DFT results

a-InGaZnO4 cooled at a rate of 3 × 10¹² K/s, O atom (bonded to 1 In, 1 Ga and 1 Zn; 2.92 Å from the defect) at interstitial H (charge -1; as H on metal; nearest metals In at 1.7 Å, Zn at 2.5 Å, Ga at 2.7 Å, Ga at 2.7 Å and Ga at 3.6 Å) by LAK on r2SCAN geometries (remark: such values missed their lab check; a learned potential made the glass; usually not the lowest form at this charge; includes a lasting rearrangement of the glass) -> quadrupole coupling C_Q of ¹⁷O 5.28 MHz